Computed values

Q: What does revPBE give for K2Mo3O10 (space group C2/c) (remark: it relaxed far from the starting structure)?
A: The static dielectric constant is 12.3.
In the lab, it shows a static permittivity of 5.6 (ceramic, microwave frequency, sintered at 520 °C).

Task: estimate the r²SCAN+rVV10 result for 3C-SiC (space group F$\bar{4}$3m).
Answer: static dielectric constant 9.8
When it is measured, the static permittivity is 9.72 (β, 300 K).